Ba2Ag2O3 in C2/m by AK13 → mean clamped-ion dielectric constant 3.832, static refractive index n(0) averaged over directions 1.958
ordered Sc₀.₂₅In₀.₅Al₀.₂₅N in R3m, no. 160 by PBEsol → bulk modulus 204 GPa
In4AlN5 in R3m by optPBE-vdW (remark: without LO-TO splitting) → top zone-centre optical mode 722 cm^-1
V2Fe in P-3m1, at 5 GPa by r2SCAN-L → mean density of states in a window of roughly ±0.2 eV centred on E_F 0.518 states/eV per atom
InLaAl₂Si in I4mm, no. 107 by r2SCAN → ΔE_f -0.34 eV atom⁻¹
ordered CuGaSe₁.₅Te₀.₅ in C2, no. 5, +1.2% shear strain between [100] and [010] by DD-r2SCANH+SOC → calculated E_g^dir 1.137 eV
CdZn5SSe5 in Cm by HSE06 → ΔE_f -0.86 eV atom⁻¹
V4InC2As in P-6m2 by PET-OMAD-S (machine-learned potential) → bulk modulus 169 GPa
ZrNbVW in F-43m by LDA → atomic volume 16.2 Å^3/atom
SnHfS2Se2 in P3m1 by HISS → calculated E_g^dir 2.236 eV
stannite-type SnCdCu₂Te₄ by LDA → calculated bandgap energy 0.00 eV
CaSr₂Te₃ in P-3m1, no. 164 by HSE06 → atomic volume 35.8 Å^3/atom